Computed values

| compound | case | method | remark | result |
|---|---|---|---|---|
| SiF3-N(SiH3)2 + H3O⁺ acid hydrolysis reaction in water (Si–N cleavage, silicon nitride cluster model) | 3 further explicit waters, etchant at 1 mol/L, associative path | DLPNO-CCSD(T)/CBS//B3LYP-D4 plus ωB97M-V/SMD solvation | this method missed its lab check; the change with temperature is unreliable; ωB97M-V's Si-N barriers are far below those from measured etch rates | log10 of the Eyring rate per bond in s⁻¹ (80 °C, 1 mol/L of etchant) -1.6; log10 of the Eyring rate per bond in s⁻¹ (160 °C, 1 mol/L of etchant) -1.1 |
| combined attack of HF(aq) and H3O⁺(aq) that cleaves the Si–N bond in silicon nitride modeled as the cluster Si(NH2)F2-NH2 | 3 further explicit waters, etchant at 1 mol/L, its parts already together, associative path | r²SCAN-D4/SMD//B3LYP-D4 | this method missed its lab check; the change with temperature is unreliable; ωB97M-V's Si-N barriers are far below those from measured etch rates | log10 of the Eyring rate per bond in s⁻¹ (80 °C, 1 mol/L of preassociated etchant) 2.1 |
| the aqueous cleavage of the Si-O bond of Si(OSi(OH)3)F2-OSi(OH)3 (a cluster model of SiO2) by HF with H3O⁺ | 3 further explicit waters, etchant at 1 mol/L, its parts already together, associative path | PBE0-D3(BJ)/SMD//B3LYP-D4 | this method missed its lab check; the change with temperature is unreliable | log10 of the Eyring rate per bond in s⁻¹ (80 °C, 1 mol/L of preassociated etchant) 4.0 |
| cleavage of the Ge-H bond in GeF3-H by aqueous F⁻ | 3 further explicit waters, etchant at 1 mol/L, associative path | LC-ωPBE-D3(BJ)/SMD//B3LYP-D4 | this method missed its lab check; the change with temperature is unreliable; ωB97M-V's barriers for Ge and SiGe are far above those from measured etch rates | log10 of the Eyring rate per bond in s⁻¹ (80 °C, 1 mol/L of etchant) -1.0 |
| the aqueous oxidation of the Si-Si bond of Si(OH)3-SiH3 (a cluster model of silicon) by H2O2 | no further explicit waters, etchant at 1 mol/L, multistep oxidation | LC-ωPBE-D3(BJ)/SMD//B3LYP-D4 | this method missed its lab check; the change with temperature is unreliable | log10 of the Eyring rate per bond in s⁻¹ (80 °C, 1 mol/L of etchant) -7.1 |
| aqueous cleavage of the Si-O bond of SiH(OSiH3)2-OSiH3 (a cluster model of hydrogen silsesquioxane) by water (helped by H3PO4) | 3 further explicit waters, etchant at 1 mol/L, associative path | PBE0-D3(BJ)/SMD//B3LYP-D4 | this method missed its lab check; the change with temperature is unreliable | log10 of the Eyring rate per bond in s⁻¹ (80 °C, 1 mol/L of etchant) 0.1; log10 of the Eyring rate per bond in s⁻¹ (160 °C, 1 mol/L of etchant) 0.4 |
| aqueous cleavage of the P-O bond of [PH(O)2-OCH2CH3]⁻ by OH⁻ | 3 further explicit waters, etchant at 1 mol/L, associative path | DLPNO-CCSD(T)/CBS//B3LYP-D4 plus ωB97M-V/SMD solvation | this method missed its lab check; the change with temperature is unreliable; continuum solvation is poor at so high a charge | log10 of the Eyring rate per bond in s⁻¹ (80 °C, 1 mol/L of etchant) -7.3 |
| aqueous cleavage of the Si-C bond of Si(OH)3-CH2NH2 (a cluster model of a low-k film, as made or after a plasma) by HF | 3 further explicit waters, etchant at 1 mol/L, associative path | ωB97M-V/C-PCM//B3LYP-D4 | this method missed its lab check; the change with temperature is unreliable | log10 of the Eyring rate per bond in s⁻¹ (80 °C, 1 mol/L of etchant) -2.5 |
| Si-Si cleavage by OH⁻(aq) in SiGe modeled as the Si(GeH3)(SiH3)(OH)-SiH3 cluster | 3 further explicit waters, etchant at 1 mol/L, associative path | PBE0-D3(BJ)/SMD//B3LYP-D4 | this method missed its lab check; the change with temperature is unreliable | log10 of the Eyring rate per bond in s⁻¹ (80 °C, 1 mol/L of etchant) 3.4 |
| the aqueous cleavage of the Si-Cl bond of Si(OSiH3)3-Cl (a cluster model of SiO2 with leftover Cl) by F⁻ | 3 further explicit waters, etchant at 1 mol/L, associative path | r²SCAN-D4/SMD//B3LYP-D4 | this method missed its lab check; the change with temperature is unreliable; rough, as its top isn't a saddle | log10 of the Eyring rate per bond in s⁻¹ (80 °C, 1 mol/L of etchant) 5.2 |
| OH⁻ attack on a Si(OH)2F-OSi(OH)3 cluster representing SiO2 with Si–O bond rupture in aqueous medium | no further explicit waters, etchant at 1 mol/L, associative path | DLPNO-CCSD(T)/CBS//B3LYP-D4 plus ωB97M-V/SMD solvation | this method missed its lab check; the change with temperature is unreliable; with so few waters the separated reactants lie too high, so the etchant seems too reactive | log10 of the Eyring rate per bond in s⁻¹ (80 °C, 1 mol/L of etchant) 7.2 |
| aqueous cleavage of the Si-C bond of SiF-CH2 at a corner of the cage Si4(CH2)6, whose other corners bear H (a cluster model of SiC) by water | 3 further explicit waters, in pure water, associative path | ωB97M-V/C-PCM//B3LYP-D4 | this method missed its lab check; the change with temperature is unreliable | log10 of the Eyring rate per bond in s⁻¹ (80 °C, in pure water) -18.2; log10 of the Eyring rate per bond in s⁻¹ (160 °C, in pure water) -13.8 |
| the aqueous cleavage of the Si-O bond of SiF3-OSi(NH2)3 (a cluster model of silicon oxynitride) by acid hydrolysis with H3O⁺ | 3 further explicit waters, etchant at 1 mol/L, associative path | ωB97M-V/C-PCM//B3LYP-D4 | this method missed its lab check; the change with temperature is unreliable | log10 of the Eyring rate per bond in s⁻¹ (80 °C, 1 mol/L of etchant) 8.8; log10 of the Eyring rate per bond in s⁻¹ (160 °C, 1 mol/L of etchant) 8.7 |
| H3O⁺-assisted cleavage of the Si–Ge bond by HF in water for the Si(GeH3)(OH)2-GeH3 cluster model of SiGe | 3 further explicit waters, etchant at 1 mol/L, its parts already together, associative path | r²SCAN-D4/SMD//B3LYP-D4 | this method missed its lab check; the change with temperature is unreliable; ωB97M-V's barriers for Ge and SiGe are far above those from measured etch rates | log10 of the Eyring rate per bond in s⁻¹ (80 °C, 1 mol/L of preassociated etchant) 0.4 |
| Si nitride Si-N bond cleavage by HF2⁻ (SiF3-N(SiH3)2 cluster, aqueous phase) | 3 further explicit waters, etchant at 1 mol/L, associative path | LC-ωPBE-D3(BJ)/SMD//B3LYP-D4 | this method missed its lab check; the change with temperature is unreliable; ωB97M-V's Si-N barriers are far below those from measured etch rates | log10 of the Eyring rate per bond in s⁻¹ (80 °C, 1 mol/L of etchant) 6.5 |
| aqueous-phase silicon–oxygen bond scission by HF with H3O⁺ participation in silicon oxynitride modeled as the Si(NHSiH3)(OSiH3)(OH)-OSiH3 cluster | 3 further explicit waters, etchant at 1 mol/L, its parts already together, associative path | r²SCAN-D4/SMD//B3LYP-D4 | this method missed its lab check; the change with temperature is unreliable | log10 of the Eyring rate per bond in s⁻¹ (80 °C, 1 mol/L of preassociated etchant) 5.3 |
| Si-Br bond scission by HF in the halogen-etched Si model cluster SiH(SiH3)2-Br in water | 3 further explicit waters, etchant at 1 mol/L, direct path with no adduct | r²SCAN-D4/SMD//B3LYP-D4 | this method missed its lab check; the change with temperature is unreliable; rough, as its top isn't a saddle | log10 of the Eyring rate per bond in s⁻¹ (80 °C, 1 mol/L of etchant) 6.9 |
| Sc–O bond cleavage in Sc(OH)2(H2O)-OSc(OH)2(H2O) (a cluster model of Sc2O3) by H3PO4 in aqueous solution | 3 further explicit waters, etchant at 1 mol/L, a path on which the metal first binds the new group | r²SCAN-D4/SMD//B3LYP-D4 | this method missed its lab check; the change with temperature is unreliable; the metal has fewer neighbors than in many solids, so may react far more easily than its film; the metal may hold too few waters; ωB97M-V's barriers on metals are below measured ones; forms with a further bridge, which can be much lower, were left out | log10 of the Eyring rate per bond in s⁻¹ (80 °C, 1 mol/L of etchant) 5.4; log10 of the Eyring rate per bond in s⁻¹ (160 °C, 1 mol/L of etchant) 6.6 |
| aqueous cleavage of the Hf-N bond of Hf(NH2)3-NHHf(NH2)3 (a cluster model of a nitrogen-rich nitride of Hf) by HF | 3 further explicit waters, etchant at 1 mol/L, a path on which the metal first binds the new group | LC-ωPBE-D3(BJ)/SMD//B3LYP-D4 | this method missed its lab check; the change with temperature is unreliable; the metal has fewer neighbors than in many solids, so may react far more easily than its film; the metal may hold too few waters; ωB97M-V's barriers on metals are below measured ones; forms with a further bridge, which can be much lower, were left out | log10 of the Eyring rate per bond in s⁻¹ (80 °C, 1 mol/L of etchant) 4.9 |
| oxidative attack of H2O2 on the Ga–N bond of the GaCl2(H2O)–NH2 cluster model of GaN in water | 3 further explicit waters, etchant at 1 mol/L, multistep oxidation | PBE0-D3(BJ)/SMD//B3LYP-D4 | this method missed its lab check; the change with temperature is unreliable; the metal has fewer neighbors than in many solids, so may react far more easily than its film; the metal may hold too few waters; ωB97M-V's barriers on metals are below measured ones | log10 of the Eyring rate per bond in s⁻¹ (80 °C, 1 mol/L of etchant) -12.1 |
| the aqueous cleavage of the Ti-N bond of Ti(OOH)(OH)2-NHTi(OH)3 (a cluster model of titanium nitride in peroxide) by OH⁻ | 3 further explicit waters, etchant at 1 mol/L, hydrolysis | ωB97M-V/C-PCM//B3LYP-D4 | this method missed its lab check; the change with temperature is unreliable; the metal has fewer neighbors than in many solids, so may react far more easily than its film; the metal may hold too few waters; ωB97M-V's barriers on metals are below measured ones; forms with a further bridge, which can be much lower, were left out | log10 of the Eyring rate per bond in s⁻¹ (80 °C, 1 mol/L of etchant) 12.6 |
| aqueous cleavage of the Si-O bond of C6H18O3Si3 (SMILES C[Si]1(C)O[Si](C)(C)[O:2][Si:1](C)(C)O1, between its mapped atoms) by water | 3 further explicit waters, in pure water, direct path with no adduct | LC-ωPBE-D3(BJ)/SMD//B3LYP-D4 | this method missed its lab check; the change with temperature is unreliable | log10 of the Eyring rate per bond in s⁻¹ (80 °C, in pure water) -9.6; log10 of the Eyring rate per bond in s⁻¹ (160 °C, in pure water) -7.3 |
| aqueous cleavage of the Si-O bond of Si(OH)3-OAl(OH)3⁻ (a cluster model of a silicate of Al) by HF | 3 further explicit waters, etchant at 1 mol/L, associative path | LC-ωPBE-D3(BJ)/SMD//B3LYP-D4 | this method missed its lab check; the change with temperature is unreliable; the metal has fewer neighbors than in many solids, so may react far more easily than its film; the metal may hold too few waters; forms with a further bridge, which can be much lower, were left out | log10 of the Eyring rate per bond in s⁻¹ (80 °C, 1 mol/L of etchant) 2.2 |
| aqueous oxidation of the Si-H bond of Si(SiH3)3-H (a cluster model of silicon) by H2O2 with H3O⁺ | 3 further explicit waters, etchant at 1 mol/L, its parts already together, one-step oxidation | LC-ωPBE-D3(BJ)/SMD//B3LYP-D4 | this method missed its lab check; the change with temperature is unreliable | log10 of the Eyring rate per bond in s⁻¹ (80 °C, 1 mol/L of preassociated etchant) -12.3 |